Calculated properties

an isolated pair of neutral Se and Nb atoms, lowest electronic state found, relative to the separate atoms
functional: scalar-relativistic CCSD(T)
remark: not checked against measurements
energy relative to the separated atoms at R = 1.6 Å: 8.941 eV
energy relative to the separated atoms at R = 1.8 Å: -0.016 eV
energy relative to the separated atoms at R = 2 Å: -3.684 eV

CSi (P6_3mc, no. 186), In_Si at a single Shockley stacking fault (1SSF) of type (3,1) on (0001), 4H polytype, Zhdanov numbers counted towards the Si face, charge -1, relative to its hexagonal site in the bulk on the polar fault's lower-energy side
functional: r2SCAN (VASP)
remark: not checked against measurements; uncertain by about 0.005 eV from the potential step across the fault
site energy at 0.9 Å from the fault center toward the anion face (cubic stacking): 0.026 eV
E_seg (hexagonal stacking, 1.6 Å from the fault midplane toward the cation face): -0.068 eV
site energy at 3.5 Å from the fault center toward the anion face (cubic stacking): 0.048 eV
E_seg (hexagonal stacking, 4.1 Å from the fault midplane toward the cation face): -0.052 eV
site energy at 13.5 Å from the fault center toward the anion face (cubic stacking): 0.044 eV

amorphous multicomponent oxide with In, Ga and Zn cations in a mole ratio of 5:1:3, In atom (bonded to 5 O; 2.57 Å from the defect) at interstitial H (charge +1; as a hydroxyl; nearest metals Zn at 2.3 Å, In at 2.6 Å, In at 2.7 Å, In at 2.8 Å and In at 2.9 Å)
functional: r²SCAN
remark: such values missed their lab check, which had only other elements; a learned potential made the glass
QCC C_Q for In-115: -79 MHz
asymmetry ηQ of the quadrupole coupling tensor: 0.88

bare Cu(111) slab, reaction C5H7O2* + H2O → Hacac + OH* at a full inhibitor layer of acetylacetone (enol) (bound by Hacac → C5H7O2* + ½ H2; 2.7 per nm²), 1.48 nm² cell
functional: r2SCAN+rVV10
remark: this method missed its lab check on layers' densities and losses; from a constrained structure, not a true saddle; includes a rearrangement of the surface
activation barrier from the adsorbed state: 0.68 eV

Ga2O3 (C2/m, no. 12), β-gallia-type structure, axes b < c < a, β = 104°, in tension along [001], other stresses relaxed
functional: RPBE
remark: past the peak, where the crystal may have given way
true stress in tension at 11.9% strain: 4.10 GPa

clean α-Al2O3(0001) slab, Al atom (bonded to 3 C, and to O and Al of the surface) of intact adsorbed AlEt3, coverage 0.73 per nm²
functional: r2SCAN ΔSCF on r2SCAN+rVV10 geometries
remark: its lab check passed, but had no case like this; at best metastable, as a reacted form is lower
ΔBE(Al 2p3/2) vs. the substrate peak: -0.34 eV
initial-state contribution to the Al 2p3/2 core-level shift relative to the substrate peak: -0.24 eV
ΔBE_final(Al 2p3/2) vs. substrate peak: -0.10 eV

gas-phase reaction Ir(triaz)3 → Ir(triaz)2 + triaz, triaz: 1,3-diisopropyltriazenido
functional: a collision-limit estimate on PBE0-D3(BJ)
remark: not checked against measurements
log10 of an upper bound on the high-pressure rate constant in s⁻¹ at 200 °C: -8.6
log10 of an upper bound on the high-pressure rate constant in s⁻¹ at 300 °C: -3.1
log10 of an upper bound on the high-pressure rate constant in s⁻¹ at 400 °C: 0.7

Pca2_1 HfO2 (101) slab in vacuum (8 cation layers), polar axis c, 1×2 cell, with 3 × (OH⁻ added on the positive face and H⁺ added on the negative face) per 73 Å² cell
functional: r2SCAN+rVV10
remark: not checked against measurements; sensitive to the arrangement of H
vacuum level step across the film (positive-polarization side minus negative-polarization side): 0.83 eV
ionization energy shift with respect to the bare film (referenced to the bulk band edge, average of both faces): -0.57 eV

amorphous multicomponent oxide with In, Ga and Zn cations in a mole ratio of 2:1:1, Ga atom (bonded to 4 O; 3.68 Å from the defect) at interstitial H (charge -1; as H on metal; nearest metals Ga at 1.6 Å, In at 2.1 Å, Ga at 2.9 Å, Ga at 3.3 Å and Ga at 3.7 Å)
functional: r²SCAN
remark: such values missed their lab check; a learned potential made the glass; usually not the lowest form at this charge; includes a lasting rearrangement of the glass; the sign means little, as η is near 1
⁷¹Ga quadrupole coupling C_Q (eQV_zz/h): -13.9 MHz
asymmetry ηQ of the quadrupole coupling tensor: 0.97

HgZr3 (Pm-3n, no. 223), r2SCAN structure
functional: LAK + Boltzmann transport with a constant relaxation time
remark: the same calculation in r2SCAN missed its lab check on Hall coefficients for a constant mean free path
low-field Hall coefficient R0 at T = 295 K: 0.622 ×10⁻¹⁰ m³/C

In2O3 with an amorphous structure, O atom (bonded to 5 In; to 4 In without the defect; 2.76 Å from the defect) at an O vacancy holding one H (charge +1; as H on metal; the missing O was bonded to 3 In; nearest metals In at 1.9 Å, In at 2.3 Å, In at 2.4 Å, In at 3.4 Å and In at 4.0 Å)
functional: r²SCAN
remark: not checked against measurements; a learned potential made the glass; without the cell's charged background, about 0.2 eV higher per unit of positive charge; with the core hole its sign may differ
initial-state O 1s binding energy relative to the average for oxygen in the defect-free film: 0.16 eV
initial-state ΔBE(O 1s) vs. the same atom without the defect: 0.06 eV

TiI4 adsorbate on the (101) surface of α-cristobalite SiO2 bearing 2.4 Me3SiO– and 2.4 OH groups per nm², coverage 0.61 per nm², intact
functional: r2SCAN+rVV10
remark: not checked against measurements; distant slab atoms move, so it may depend on the cell's size; one of several forms of this termination
adsorption energy E_ads (negative = exothermic): -0.54 eV

a single Ru adatom on one layer of pseudomorphic Ru on Ta(110)
functional: GGA-PBEsol
remark: the clean slab's structure differs between functionals; the added element's arrangement is assumed
minimum adatom–Ru distance at the TS of the lowest-barrier hop: 2.34 Å
height h at the TS of the most favorable hop, above the top atom of the clean surface: 0.19 Å
atoms-in-molecules (AIM) charge at the saddle point of the minimum-barrier hop: -0.46 e
adatom spin moment magnitude (Hirshfeld) at the lowest-barrier hopping saddle point: 0.00 μB

diamond-cubic Ge (Fd-3m), interstitial F next to interstitial O, in its lowest form at each charge
functional: DD-r2SCAN
Ω_rel for q = -1 with EF at the valence-band maximum: 16.7 Å3
relaxation volume for q = -1, EF at the CBM: 8.9 Å3
minimum dE_f/dε over defect orientations for biaxial tensile strain in the (001) plane, q = -1, EF at the VBM: -108 meV/%
biaxial strain coefficient of the defect formation energy ((001) plane, tensile positive), highest value over all orientations, charge state -1, Fermi energy at the valence-band edge: -96 meV/%
strain sensitivity of the defect formation energy under [110] uniaxial tensile stress, signed minimum over orientations (q = -1, Fermi level at VBM): -91 meV/%
max ∂E_form/∂ε for [110] uniaxial stress, tension positive, maximum taken over orientations, charge state q = -1, εF = VBM: -3 meV/%

single Hf dopant replacing a host atom 2.2 Å under the Ti(0001) surface
functional: rev-vdW-DF2
remark: magnetic, but relaxed without spin
h_Hf above the clean-surface top atomic plane: -2.10 Å
off-site displacement of Hf: 0.07 Å
Hf–Ti NN distance: 2.82 Å
Bader effective charge of Hf: -0.55 e
maximum host-atom displacement Δr_max: 0.14 Å

bare Mo(110), reaction MoO2Cl2 → MoO2Cl2* (between the inhibitors) at a full inhibitor layer of ethanethiol (bound by EtSH → C2H5S* + ½ H2; 5.9 per nm²), 1.54 nm² cell, gas at 10 Pa
functional: transition-state theory on optB88-vdW//r2SCAN+rVV10
remark: not checked against measurements; from a constrained structure, not a true saddle; the inhibitors move aside, over an unknown barrier; the top may be a constrained point on the way into the layer; with estimated vibrations
log10 kr (reverse reaction, kr in s⁻¹) at 400 °C: -6.3
log10 γ (γ = reaction probability per collision) at 400 °C: -4.0

diffusion of subsurface N toward the Si-terminated NiSi2(111) surface, 2.0 N atoms/nm², from its most stable site up to 2.58 Å deep to that on the surface
functional: RPBE + harmonic transition-state theory on rescaled rev-vdW-DF2 geometries and vibrations
remark: not checked against measurements; a whole plane shifted sideways, so it may depend on the slab's size
log10 of the rate coefficient in 1/s at 200 °C: 5.2
log10 of the rate coefficient in 1/s at 300 °C: 6.6
log10 of the rate coefficient in 1/s at 400 °C: 7.6

the reaction Ir(C2H4)2(acac)* → Ir(CH3C(O)CC(CH3)O)(C2H4)2* + H* on Ir(211), acac: acetylacetonate
functional: harmonic transition-state theory on RPBE//rev-vdW-DF2
remark: it probably has a faster way to split
log10 of the rate constant of the forward reaction in s⁻¹ at 200 °C: 8.8
log10 of the rate constant of the forward reaction in s⁻¹ at 300 °C: 9.8
log10 of the rate constant of the forward reaction in s⁻¹ at 400 °C: 10.5
log10 of the reverse rate constant in s⁻¹ at 300 °C, per site at unit coverages: -4.3
log10 of the reactive sticking coefficient at 300 °C: -6.1

amorphous InGaZnO4 (cooled at 3 K/ps), Ga atom (neighbours O at 1.82, 1.83, 1.84 and 1.86 Å; nearest metal Ga at 3.04 Å; 2.51 Å from the defect) at interstitial H (charge 0; as H on metal; nearest metals Zn at 1.7 Å, In at 2.4 Å, Ga at 2.5 Å, Ga at 2.6 Å and In at 3.0 Å)
functional: r²SCAN
remark: a learned potential made the glass; this method's Ga and In couplings were 30 to 70% too small in two measured radicals; the isotropic part lacks core polarization; this form is never the stable one in HSE06
⁶⁹Ga Fermi-contact hyperfine constant: -22.8 MHz
gallium-69 principal hyperfine value of least magnitude: -22.5 MHz
principal ⁶⁹Ga HFCC (middle in magnitude): -22.8 MHz
⁶⁹Ga hyperfine principal value (largest in magnitude): -22.9 MHz

formation of the NbO⁺/F⁻ ion pair in electron collisions with free NbOF molecules
functional: ωB97M-V//ωB97X-D3(BJ)
remark: not checked against measurements
thermochemical onset at 0 K: 9.50 eV

clean C54-TiSi2(001) slab, C atom (bonded to 3 H and C; one of 2 alike) of intact adsorbed ZnEt2, coverage 0.64 per nm²
functional: r2SCAN ΔSCF on r2SCAN+rVV10 geometries
remark: its lab check passed, but had no case like this; the thin slab distorts; the surface is metastable, as it has a lower form
Fermi-referenced C 1s XPS binding energy calibrated to a single measured peak: 284.96 eV

gaseous WSF2⁻, doublet, anion of: difluorosulfidotungsten
functional: ωB97M-V//ωB97X-D3(BJ)
change in electronic energy from doublet to quartet: 0.34 eV

gaseous ScBr3, 10 Pa in 100 Pa of N2
functional: unimolecular rate theory on ωB97M(2)//PBE0-D3(BJ)
remark: the same calculation in ωB97M-V missed its lab check on main-group rates; the vapour is mostly oligomers, which may decompose faster; faster routes may be missing
log10 of an upper bound on the total one-step unimolecular decomposition rate by way of monomers in s⁻¹ at 100 °C: -52.5
log10 of an upper bound on the total one-step unimolecular decomposition rate by way of monomers in s⁻¹ at 200 °C: -37.2
log10 of an upper bound on the total one-step unimolecular decomposition rate by way of monomers in s⁻¹ at 300 °C: -27.4
log10 of an upper bound on the total one-step unimolecular decomposition rate by way of monomers in s⁻¹ at 400 °C: -20.5

a-InZnO (In:Zn = 1:1), In atom (bonded to 5 O; 2.52 Å from the defect) at interstitial H (charge +1; as a hydroxyl; nearest metals In at 2.5 Å, In at 2.7 Å, In at 2.7 Å, Zn at 2.8 Å and Zn at 2.9 Å)
functional: HSE06 on r2SCAN geometries
remark: such values missed their lab check, which had only other elements; a learned potential made the glass; includes a lasting rearrangement of the glass
QCC C_Q for In-115: 147 MHz